First-principles data

According to r²SCAN molecular dynamics, the recoil ejection of H from the surface of HCl-modified H:Si0.5Ge0.5(100)-(2×1) (4.9 added HCl/nm², originally one H per dimer atom) (outward normal impulse on the hydrogen atom, bound to 1 surface germanium atom and recessed 1.98 Å from the highest atom, recoil energy 3.443 eV, one trajectory in a 1.22 nm² cell at 0 K) has a sphere-integrated magnetic moment on the H after 41.34 fs of 0.38 Bohr magnetons.